First-principles data

DFT-r2SCAN gives hexagonal GdIrSn in No. 189 a calculated density of 12.09 g cm⁻³, a cohesive energy E_c of 5.67 eV per atom and a DOS at E_F of 0.54 per eV per atom. a fit to the RPA's screening (on r2SCAN's bands) gives tetragonal SrSnN2 in No. 122 an inverse screening radius of 1.33 Å⁻¹. DFT-PBE gives rhombohedral NaCuBr2 in No. 166 a calculated density of 3.01 g cm⁻³, an energy above the convex hull of competing phases of 32 meV/atom and a cohesive energy E_c of 2.72 eV per atom. r2SCAN+U+rVV10 predicts that trigonal VTcCl6 in No. 162 has a calculated density of 3.15 g cm⁻³ and an energy above the convex hull of competing phases of -35 meV/atom. r2SCAN+U+rVV10 gives rhombohedral Li2MoBr6 in No. 148 a formation energy of -1.14 eV per atom. DFT-r2SCAN gives monoclinic NiReO4 in No. 14 a formation energy of -1.51 eV per atom. DFT-HSE06 predicts that orthorhombic K3Ni2F8 in No. 51 has a theoretical band gap of 2.58 eV. r2SCAN+U predicts that Cu2NiTiO4 in P2/m has a B_0 of 160 GPa.